Computed values

Q: What does r²SCAN-L give for Ni3PtCa2 (R-3m)?
A: The volume is 16.2 Å³ per atom.